r²SCAN gives the platinum silicide Pt$_{5}$Si$_{3}$ in Fmmm a transport spin polarisation P$_{t}$ (negative for minority spin) of 0.00 %, a ħω_p (minimum over directions) of 5.38 eV, a maximum plasma frequency over all directions of 6.81 eV, a product of bulk resistivity and electron mean free path of 14.0 10⁻¹⁶ Ω m², a ρλ along the best axis of 9.8 10⁻¹⁶ Ω m² and a resistivity–mean free path product along the least favorable axis of 18.5 10⁻¹⁶ Ω m².

r2SCAN+D4 gives Bi3S4 in R-3m a transport spin polarisation P$_{t}$ (negative for minority spin) of 0.00 %, a √⟨v_F²⟩ of 5.23 10⁵ m/s, a plasma frequency along the a axis of 3.54 eV, a plasma frequency along the b axis of 3.54 eV, a c-axis plasma frequency of 0.88 eV and a ħω_p (minimum over directions) of 0.88 eV.

r²SCAN predicts that Ni$_{3}$Ga$_{3}$Al intermetallic in R3m has a transport spin polarisation P$_{t}$ (negative for minority spin) of 0.00 %, a ħω_p (minimum over directions) of 5.34 eV, a maximum plasma frequency over all directions of 6.24 eV, a product of bulk resistivity and electron mean free path of 9.8 10⁻¹⁶ Ω m², a ρλ along the best axis of 9.3 10⁻¹⁶ Ω m² and a resistivity–mean free path product along the least favorable axis of 10.8 10⁻¹⁶ Ω m².

r²SCAN predicts that PaOs$_{2}$ intermetallic in P6$_{3}$/mmc has a transport spin polarisation P$_{t}$ (negative for minority spin) of 0.00 %, a ħω_p (minimum over directions) of 2.91 eV, a maximum plasma frequency over all directions of 4.04 eV, a product of bulk resistivity and electron mean free path of 15.8 10⁻¹⁶ Ω m², a ρλ along the best axis of 13.1 10⁻¹⁶ Ω m² and a resistivity–mean free path product along the least favorable axis of 17.6 10⁻¹⁶ Ω m².

r²SCAN gives the magnesium hafnium nitride MgHf$_{3}$N$_{4}$ in Pm$\bar{3}$m a transport spin polarisation P$_{t}$ (negative for minority spin) of 0.00 %, a ħω_p (minimum over directions) of 6.72 eV, a maximum plasma frequency over all directions of 6.72 eV, a product of bulk resistivity and electron mean free path of 12.7 10⁻¹⁶ Ω m², a ρλ along the best axis of 12.7 10⁻¹⁶ Ω m² and a resistivity–mean free path product along the least favorable axis of 12.7 10⁻¹⁶ Ω m².

r²SCAN predicts that Ta3Te4 in P63/m has a transport spin polarisation P$_{t}$ (negative for minority spin) of 0.00 %, a ħω_p (minimum over directions) of 0.68 eV, a maximum plasma frequency (r2SCAN) of 3.25 eV, a product of bulk resistivity and electron mean free path of 40.2 10⁻¹⁶ Ω m², a ρλ along the best axis of 14.8 10⁻¹⁶ Ω m² and a resistivity–mean free path product along the least favorable axis of 280.3 10⁻¹⁶ Ω m².

r²SCAN predicts that NbRu intermetallic in P4/mmm has a transport spin polarisation P$_{t}$ (negative for minority spin) of 18 %, a ħω_p (minimum over directions) of 6.31 eV, a maximum plasma frequency over all directions of 7.10 eV, a product of bulk resistivity and electron mean free path of 5.9 10⁻¹⁶ Ω m², a ρλ along the best axis of 5.3 10⁻¹⁶ Ω m² and a resistivity–mean free path product along the least favorable axis of 6.2 10⁻¹⁶ Ω m².

r²SCAN gives Y$_{5}$CN$_{4}$ in I4/mmm a transport spin polarisation P$_{t}$ (negative for minority spin) of 0.00 %, a ħω_p (minimum over directions) of 1.87 eV, a maximum plasma frequency over all directions of 2.85 eV, a product of bulk resistivity and electron mean free path of 30.4 10⁻¹⁶ Ω m², a ρλ along the best axis of 25.7 10⁻¹⁶ Ω m² and a resistivity–mean free path product along the least favorable axis of 47.7 10⁻¹⁶ Ω m².

r²SCAN predicts that TiNiZn$_{2}$ intermetallic in F$\bar{4}$3m has a transport spin polarisation P$_{t}$ (negative for minority spin) of 0.00 %, a ħω_p (minimum over directions) of 2.89 eV, a maximum plasma frequency over all directions of 2.89 eV, a product of bulk resistivity and electron mean free path of 19.7 10⁻¹⁶ Ω m², a ρλ along the best axis of 19.7 10⁻¹⁶ Ω m² and a resistivity–mean free path product along the least favorable axis of 19.7 10⁻¹⁶ Ω m².

r²SCAN gives Ge$_{3}$Se$_{4}$ in R$\bar{3}$m a transport spin polarisation P$_{t}$ (negative for minority spin) of 0.00 %, a ħω_p (minimum over directions) of 2.85 eV, a maximum plasma frequency over all directions of 3.67 eV, a product of bulk resistivity and electron mean free path of 23.0 10⁻¹⁶ Ω m², a ρλ along the best axis of 20.5 10⁻¹⁶ Ω m² and a resistivity–mean free path product along the least favorable axis of 30.6 10⁻¹⁶ Ω m².

r²SCAN gives CsBa2LaNi8P8 in P4/nmm a transport spin polarisation P$_{t}$ (negative for minority spin) of 0.00 %, a ħω_p (minimum over directions) of 0.37 eV, a maximum plasma frequency over all directions of 5.08 eV, a product of bulk resistivity and electron mean free path of 13.9 10⁻¹⁶ Ω m², a ρλ along the best axis of 9.3 10⁻¹⁶ Ω m² and a resistivity–mean free path product along the least favorable axis of 815.9 10⁻¹⁶ Ω m².

r²SCAN predicts that CsRu2P2 in I4/mmm has a transport spin polarisation P$_{t}$ (negative for minority spin) of 0.00 %, a ħω_p (minimum over directions) of 1.18 eV, a maximum plasma frequency over all directions of 3.74 eV, a product of bulk resistivity and electron mean free path of 23.5 10⁻¹⁶ Ω m², a ρλ along the best axis of 16.7 10⁻¹⁶ Ω m² and a resistivity–mean free path product along the least favorable axis of 130.1 10⁻¹⁶ Ω m².

r²SCAN predicts that the copper telluride Cu$_{5}$Te$_{4}$ in P$\bar{3}$m1 has a transport spin polarisation P$_{t}$ (negative for minority spin) of 0.00 %, a ħω_p (minimum over directions) of 1.95 eV, a maximum plasma frequency over all directions of 3.15 eV, a product of bulk resistivity and electron mean free path of 29.2 10⁻¹⁶ Ω m², a ρλ along the best axis of 23.9 10⁻¹⁶ Ω m² and a resistivity–mean free path product along the least favorable axis of 52.8 10⁻¹⁶ Ω m².

r²SCAN predicts that NdCuSb2 in P4/nmm has a transport spin polarisation P$_{t}$ (negative for minority spin) of 0.00 %, a ħω_p (minimum over directions) of 1.83 eV, a maximum plasma frequency over all directions of 5.83 eV, a product of bulk resistivity and electron mean free path of 20.7 10⁻¹⁶ Ω m², a ρλ along the best axis of 15.0 10⁻¹⁶ Ω m² and a resistivity–mean free path product along the least favorable axis of 85.9 10⁻¹⁶ Ω m².

r2SCAN+rVV10 gives the bismuth scandium telluride BiScTe in P4/nmm a transport spin polarisation P$_{t}$ (negative for minority spin) of 0.00 %, a √⟨v_F²⟩ of 6.87 10⁵ m/s, a ħω_p (minimum over directions) of 1.85 eV, a product of bulk resistivity and electron mean free path of 15.8 10⁻¹⁶ Ω m², a ρλ along the best axis of 11.3 10⁻¹⁶ Ω m² and a resistivity–mean free path product along the least favorable axis of 74.8 10⁻¹⁶ Ω m².

r2SCAN+rVV10 gives ThRhSn intermetallic in P$\bar{6}$2m a transport spin polarisation P$_{t}$ (negative for minority spin) of 0.00 %, a √⟨v_F²⟩ of 4.29 10⁵ m/s, a ħω_p (minimum over directions) of 1.65 eV, a product of bulk resistivity and electron mean free path of 48.5 10⁻¹⁶ Ω m², a ρλ along the best axis of 26.6 10⁻¹⁶ Ω m² and a resistivity–mean free path product along the least favorable axis of 82.8 10⁻¹⁶ Ω m².